Calculations on Pt substituting for Zr in monoclinic ZrO2 in P2_1/c (charge -1, spin 1/2, about C1 symmetry, nucleus: Zr with 7 O at 1.99 to 2.32 Å, 3.97 Å from the atom with the most spin) with DD-PBE0 on HSE06 geometries (remark: not checked against measurements; this charge is never the stable one) yield a ⁹¹Zr quadrupole coupling constant C_Q of -31.8 MHz.